DFT results

Crystal	Symmetry	System	Method	Modulus of elasticity in shear [GPa]	Tensile modulus [GPa]	observed
orthorhombic Ni2Mg5La	Immm	-	r2SCAN	22	58	-
tetragonal NbHf2Ge2	P4/mbm	-	r2SCAN	101	249	-
tetragonal ZrBaN2	P4/nmm	-	LDA	41	111	-
hexagonal Zr2GeN	P6_3/mmc	-	PBEsol	80	207	-
orthorhombic Ga3NiCa4	Pmm2	-	r2SCAN+rVV10	23	57	-
scheelite-type ZrSiO4	-	-	r2SCAN	115	298	ZrSiO4 (phase not stated): shear modulus = 109 GPa (isotropic average); ZrSiO4 (zircon, I41/amd): Young's modulus = 207 GPa (ceramic, 5-15% porosity)
rhombohedral Co4Fe5Ge	R-3m	-	r2SCAN	113	287	-
monoclinic In2AgAsS2	Cc	-	r2SCAN+rVV10	18	49	-
tetragonal Sc8Te	I4/mmm	-	r2SCAN+rVV10	26	68	-
monoclinic MoTaCa2O6	P2_1/m	-	r2SCAN+U+rVV10	88	225	-
hexagonal K3Rb3Se2S4	P-62m	-	r2SCAN+rVV10	9	24	-
orthorhombic TiGeSi	Fdd2	-	r2SCAN	106	253	-
monoclinic Ag2GeTe3	Cc	ISPIN = 1	r2SCAN	13.5	36.5	-
MoNi4	I4/m	-	r2SCAN	97	258	Ni0.8Mo0.2 (alloy, Fm-3m): Young's modulus = 189 GPa (film, electrodeposited, 29 wt% Mo, about 6 nm grains, nanoindentation)
orthorhombic Sn2OCN2	Pccn	-	r2SCAN+rVV10	23	55	-
NbAs	P-6m2	-	r2SCAN	104	259	-
monoclinic In2Mn3F8	C2/m	-	r2SCAN+U+rVV10	7	18	-
tetragonal ZnMgGe	P4/nmm	-	r2SCAN+rVV10	16	44	-
rhombohedral Ir3NiB3	R-3	-	r2SCAN+rVV10	80	217	-
tetragonal Co5Sc6	I4/mmm	-	r2SCAN	58	143	-
cubic AuLi2Sb	F-43m	-	r2SCAN+rVV10	26	68	-
Hf2MnCo5B2	P4/mbm	-	r2SCAN	134	333	-
pyrochlore Ti2Y2O7	-	-	PBEsol	106	271	-
Sr3(AsO4)2	R-3m	-	r2SCAN+rVV10	48	124	-
triclinic Na2Cu(C3H2O3N3)4·6H2O	P-1	-	r2SCAN+rVV10	12	33	-
hexagonal Pt6CaKB2	P6/mmm	-	r2SCAN+rVV10	51	138	-
tetragonal Ga2ZrMg	P4/mmm	-	r2SCAN	66	159	-
rhombohedral InRb	R-3m	-	r2SCAN	3	8	-
NaCaMgFeSi4O12	C2	-	r2SCAN+U	72	179	-
perovskite IrCaO3	-	-	r2SCAN	71	191	-
LuScRu2	Fm-3m	-	r2SCAN	57	152	-
monoclinic Y2Ge2O7	P2_1/m	-	r2SCAN	53	135	-